Calculated properties

BiSe2 (C2/m)
functional: r2SCAN+rVV10
energy above hull: 62 meV/atom
cohesive energy: 2.95 eV/atom
density: 6.73 g/cm³
formation energy with spin-orbit coupling: -0.220 eV/atom

Nb3SiTe6(010) slab (Pnma), 3 Te termination above Nb3Si
functional: r2SCAN+rVV10
work function: 4.97 eV